Simulation summary

DFT-r2SCAN run on amorphous W63B37 (remark: a learned potential made the glass) finished: mass density ρm = 16.0 g/cc